{"formula": "AlMeCl2 adsorbed on fluorinated monoclinic HfO2(-111), with 18.3 F per nm²", "case": "coverage 0.76 per nm², intact", "xc": "r2SCAN+rVV10", "remark": "the surface is metastable, as it has a lower form; a bond of the surface opens", "net QTAIM charge of the adsorbate [e]": 0.19, "vacuum energy level shift on adsorption [eV]": -0.58}
{"formula": "SiMe3(OEt) adsorbed on bare Ru(0001)", "case": "coverage 0.99 per nm², intact", "xc": "rev-vdW-DF2", "remark": "the same calculation in r2SCAN+rVV10 missed its lab check; at best metastable, as a reacted form is lower in r2SCAN+rVV10", "E_slab+ads − E_slab − E_ads,free [eV]": -0.85}
{"formula": "SiBrCl* → SiCl* + Br* on Si-terminated TiSi(210) (b < c < a)", "xc": "optB88-vdW//rev-vdW-DF2", "remark": "the same calculation in rev-vdW-DF2 missed its lab check", "activation energy (Ea) relative to the adsorbed reactant state [eV]": 0.08}
{"formula": "ScAl", "sg": "Pm-3m", "case": "randomly placed Sc atoms on Al sites, 6.1 per 100 lattice sites, or 12% of the Al sites", "xc": "r2SCAN on PBEsol geometries", "remark": "run without spin, though such a defect may be magnetic", "approx. Sc share of PDOS(EF) [%]": 97, "approx. Al share of PDOS(EF) [%]": 3}
{"formula": "HfO2 + 6.25 at.% Ce (cation basis), orthorhombic Pbca, antipolar", "case": "clamped to the polar phase's (111) plane at -3% biaxial strain, in its own lowest orientation, one quasi-random Hf30Ce2O64 cell", "xc": "r2SCAN+rVV10", "mean net Bader charge of Ce [e]": 2.40, "mean net Bader charge of Hf [e]": 2.72, "mean net Bader charge of O [e]": -1.35}
{"formula": "gaseous Ni(OH)(Me-amd)", "case": "name: (N,N'-dimethylacetamidinato)(hydroxo)nickel", "xc": "ωB97M-V//ωB97X-D3(BJ)", "Ni 3d character of the excess-electron orbital in the relaxed anion [%]": 82, "Ni 4s character of the excess-electron orbital in the relaxed anion [%]": 12, "RMS orbital radius of the additional electron in the relaxed negative ion [Å]": 1.1}
{"formula": "P_Ru substitution at the Σ3 (112)[1-10] STGB in CsCl-type RuAl", "case": "1.15 solute atoms per nm²", "xc": "LAK + Landauer transport", "remark": "the same calculation in r2SCAN missed its lab check on pure metals' clean boundaries; may not be converged", "RA_doped − RA_clean [fΩ m²]": 0.381, "areal resistance [fΩ m²]": 1.08, "average reflection probability R [%]": 59.5, "Landauer G/A [×10¹⁵ S/m²]": 0.5520}
{"formula": "Ir", "case": "Nb-vacancy complex (Nb_Ir–V_Ir), in the lowest form on its migration path", "xc": "PBEsol", "remark": "a rival form or path lies close; this method missed its lab check", "defect relaxation volume [Å³]": -2.7}
{"formula": "α-Al2O3", "sg": "R-3c", "case": "N in an interstitial position (N_i), in its lowest form at each charge", "xc": "DD-r2SCAN", "remark": "the supercell may bias an open shell's anisotropy; not checked against measurements", "lowest principal elastic dipole moment at charge 0 (positive sign: defect expands the lattice) [eV]": 12.4, "second-largest principal component of the elastic dipole tensor for charge state 0 (positive if the defect expands the lattice) [eV]": 12.9, "highest principal component of the elastic dipole tensor, P_max (charge state 0, positive for expansion of the host) [eV]": 23.2}
{"formula": "F on O's site in amorphous In-Ga oxide (In:Ga = 3:1)", "case": "Fermi level at the conduction band minimum, against ½F2 and ½O2", "xc": "HSE06 (relaxed in HSE06)", "remark": "a learned potential made the glass; not checked against measurements; some sites trap no further electrons; some of its traps are shallow in r2SCAN, and may ionise in a larger cell", "SD of E_form over sites (charge state -1) [eV]": 0.72}
{"formula": "Ruddlesden-Popper Ca3Hf2O7", "case": "(001) film at 0% biaxial strain, space group Cmc21, the ideal Ruddlesden-Popper cell's axes a ≤ b", "xc": "LDA", "remark": "not checked against measurements", "cell length a [Å]": 3.966, "lattice constant b [Å]": 3.966, "lattice constant c [Å]": 19.483, "V/f.u. [Å³]": 153.20, "⟨B–X–B⟩ angle (B = octahedral cation, X = bridging anion) [deg]": 146.2}
{"formula": "tetragonal CuAl2", "sg": "I4/mcm", "case": "C-N interstitial pair, θ phase structure, 96-site supercell", "xc": "r²SCAN", "remark": "not checked against measurements", "maximum binding energy among the configurations examined (attraction positive) [eV]": 0.275}
{"formula": "gaseous bis(trimethylsilyl)tellurium (Te(SiMe3)2)", "case": "Te atom (bonded to 2 Si), isolated molecule", "xc": "PBEsol ΔSCF on r2SCAN+rVV10 geometries", "remark": "its lab check passed, but lacked some of these elements", "core-level Te 3d5/2 binding-energy shift (relative to Te bonded to 2 C in gaseous TeEt2) [eV]": -0.86}
{"formula": "amorphous InGaZnO4 with an OH coverage of 6.9 nm⁻²", "case": "etch step *Zn + *OH + HI(g) → *Zn-I + H2O(g) (HI turning OH into H2O, with its I going to Zn), 1.16 nm² cell", "xc": "r2SCAN+rVV10", "remark": "one patch of a glass that a learned potential made; the surface is metastable, as it has a lower form", "d_Zn-I (new bond, product) [Å]": 2.76}
{"formula": "gaseous OsI3⁺", "case": "triplet, cation of: osmium triiodide", "xc": "ωB97X-D3(BJ)", "harmonic vibrational frequency of mode 1 of 6 (ascending order) [cm-1]": 36, "harmonic vibrational frequency of mode 2 of 6 (ascending order) [cm-1]": 59, "harmonic vibrational frequency of mode 3 of 6 (ascending order) [cm-1]": 60, "harmonic vibrational frequency of mode 4 of 6 (ascending order) [cm-1]": 218, "harmonic vibrational frequency of mode 5 of 6 (ascending order) [cm-1]": 296, "harmonic vibrational frequency of mode 6 of 6 (ascending order) [cm-1]": 296}
{"formula": "a free-standing (0001) film of 6 cation layers cut from wurtzite (P63mc) ZnO", "case": "2×2 cell, with 2 × (NH2⁻ added on the positive face and H⁺ added on the negative face) per 36 Å² cell", "xc": "r2SCAN+rVV10", "remark": "not checked against measurements", "average metal–oxygen bond distance for O bonded to 3 cations at the negatively poled surface [Å]": 1.89, "mean Bader charge on O atoms coordinated to 3 cations on the negatively poled surface [e]": -1.25, "average M–(μ_3-OH) bond length at the P− surface [Å]": 2.05, "average Bader charge qB of OH bridging 3 cations on the negatively polarised face [e]": -0.65}
{"formula": "gaseous Ti(NEt2)2", "case": "name: bis(diethylamido)titanium", "xc": "ωB97M-V//ωB97X-D3(BJ)", "remark": "the singlet is spin-contaminated, so the true gap is probably about twice this", "E(singlet) − E(triplet) [eV]": 0.28}
{"formula": "glassy SiO2", "case": "one NH3 molecule, at one cell's bottleneck, in a ring of 9 Si and 9 O atoms, centred 1.99 Å from the nearest atom of the undisturbed glass, closest contact H to O 2.14 Å", "xc": "r2SCAN on r2SCAN+rVV10 geometries", "remark": "not checked against measurements; a learned potential made the glass; a lower path may be missing", "ETS − E_gas for permeation (TS: highest point of the easiest path through the glass, gas: free-gas reference state) [eV]": 0.38, "energy barrier for diffusion along the easiest path through the glass (highest point minus lowest-energy site) [eV]": 0.79}
{"formula": "a-Si3N4 with an areal density of 4.3 per nm² for NH2 and 4.3 per nm² for NH", "case": "reaction N-H* + SiMe(NMe2)3 → N-SiMe(NMe2)2* + HNMe2 (SiMe(NMe2)3 = tris(dimethylamino)(methyl)silane), 1.16 nm² cell, gas at 10 Pa", "xc": "transition-state theory on optB88-vdW//r2SCAN+rVV10", "remark": "r2SCAN+rVV10 missed its lab check on sticking probabilities; its edge-sharing tetrahedra may be unusually reactive; one patch of a glass that a learned potential made; the slab has a lower form", "lg(r_net / s⁻¹) per site, competing pathways excluded, T = 150 °C": -11.4, "lg(r_net / s⁻¹) per site, competing pathways excluded, T = 250 °C": -10.0, "lg(r_net / s⁻¹) per site, competing pathways excluded, T = 350 °C": -8.9, "lg(r_net / s⁻¹) per site, competing pathways excluded, T = 450 °C": -8.2}
{"formula": "gas-phase SeH homolysis to Se and H", "xc": "PBE0-D3(BJ)//ωB97X-D3(BJ)", "remark": "not checked against measurements", "bond cleavage energy at 0 K [eV]": 3.18}
{"formula": "bare W(110)", "case": "tetrakis(dimethylamido)hafnium adsorbed on a full inhibitor layer of pyrrole (bound by pyrrole → C4H4N* + ½ H2; 4.7 per nm²), less one molecule per cell,, 1.48 nm² cell", "xc": "transition-state theory on rev-vdW-DF2//r2SCAN+rVV10", "remark": "not checked against measurements; with estimated vibrations", "activation energy for molecular desorption from the Arrhenius equation at 250 °C [eV]": 0.85, "log10[k_des,mol (s⁻¹)] at 150 °C": 8.9, "log10[k_des,mol (s⁻¹)] at 250 °C": 10.9, "log10[k_des,mol (s⁻¹)] at 350 °C": 12.2}
{"formula": "the reaction N2H4* → 2 NH2* on Mo(110) precovered with 1.7 (CH3)3CN per nm²", "case": "1.75 nm² cell", "xc": "harmonic transition-state theory on rev-vdW-DF2", "remark": "this method missed its lab check on clean surfaces' barriers", "log10 of the forward rate coefficient in s⁻¹ at 200 °C": 11.6, "log10 of the forward rate coefficient in s⁻¹ at 300 °C": 12.0, "log10 of the forward rate coefficient in s⁻¹ at 400 °C": 12.2, "log10 of the site-normalized backward rate constant in s⁻¹ at unit coverages, 300 °C": -13.1}
{"formula": "gas-phase reaction Ti(N(CH3)2)4 → Ti(N(CH3)2)3 + N(CH3)2", "xc": "a collision-limit estimate on ωB97M(2)//PBE0-D3(BJ) with Lindemann falloff", "remark": "not checked against measurements", "lg(k_upper / s⁻¹) at 300 °C, 100 Pa of N2": -11.4}
{"formula": "atomic I adsorbed on Ru/Si-terminated CsCl-type RuSi(110)", "xc": "detailed balance with unit sticking on r2SCAN+rVV10//rev-vdW-DF2", "remark": "the same calculation in rev-vdW-DF2 missed its lab check on binding energies", "log10(kd/s⁻¹) for desorption at 200 °C": -15.3, "log10(kd/s⁻¹) for desorption at 300 °C": -10.2, "log10(kd/s⁻¹) for desorption at 400 °C": -6.6}